First-principles data

| crystal | symmetry | system | theory | result | expt. |
|---|---|---|---|---|---|
| RbIn2TlSe4 | P-6m2, No. 187 | (10-10) biaxial strain, ε = -2% | TPSS | calculated band gap 0.7 eV | - |
| RuCoPbO6 | P312, No. 149 | - | v2-sregTM | density of states within about 0.2 eV of the Fermi level 0.270 states/eV per atom; spin polarisation near the Fermi level 64.05 %; largest spin moment on one atom 0.883 μB | - |
| NaAgF2 | P63/mmc, No. 194 | - | PET-MAD-S 1.6 (machine-learned potential) | shear modulus (Hill average) 17.14 GPa; Young's modulus (Hill average) 46.91 GPa; elastic constant C11 77.00 GPa; elastic constant C12 40.45 GPa; elastic constant C13 51.32 GPa; elastic constant C33 108.9 GPa | - |
| wurtzite BP | P63mc | +1.6% uniaxial strain along [11-20], other dimensions held | HSE06 | calculated band gap 1.7 eV | unstrained BP (F-43m): band gap 2.1 eV (indirect) |